Computed values

Q: What does r²SCAN on HSE06 geometries give for boron-site vanadium in zinc-blende boron nitride (charge 0, spin 1, about Td symmetry, nucleus: B with 4 N at 1.56 to 1.57 Å, 4.42 Å from the atom with the most spin, mean of 12 alike)?
A: The e²qQ/h for ¹¹B is 0.02 MHz and the local spin population from Voronoi analysis is 0.000 electrons.